Computed values

Ti3SnC (Cmcm)
functional: r2SCAN
formation energy per atom: -0.71 eV per atom

ordered Mg0.5Zn0.5O (#227)
functional: an optimally tuned hybrid (PBE-based, with a spin-orbit correction)
calculated optimally tuned hybrid-functional separation between the lowest direct gap and the fundamental gap: 0.11 eV

Hg13Se2 (#12)
functional: a learned potential, on slabs that it relaxed and DFT didn't
weighted surface energy ⟨γ⟩ from the Wulff construction (slabs optimised with an ML potential, not with DFT): 0.30 J/m2
area fraction of the dominant facet family in the Wulff shape (MLIP-relaxed slabs, no DFT relaxation): 38 %
flatness of the equilibrium crystal shape from slabs relaxed with a machine-learning potential rather than DFT: 1.64
elongation of the Wulff construction from slabs optimized with a machine learning interatomic potential but not with DFT: 1.07
sphericity of the equilibrium crystal shape from slabs relaxed with a machine-learning potential rather than DFT: 0.85

In2Ga3AlAs6 (#1)
functional: the study of doping limits (r2SCAN+rVV10, against HSE06's band edges)
n-type dopability limit below the conduction-band minimum (CBM): -0.46 eV
p-type dopability limit above the valence band edge: -0.57 eV

jadeite (NaAlSi2O6) (C2/c), (100) surface
functional: r2SCAN
E_surf: 1.11 J/m2

CsGaOF2 (#57)
functional: r2SCAN
incompressibility: 24 GPa

Zr4Sn3SiTe4 (#111)
functional: r2SCAN
crystal density: 7.36 g/cc
E_compound − E_competing phases: 37 meV per atom
cohesive energy E_c: 4.63 eV per atom
DOS(E_F): 0.19 per eV per atom

Mg12Cd5Zn12GeSe30 (Cm), (111) surface
functional: r2SCAN
E_surf: 0.49 J/m2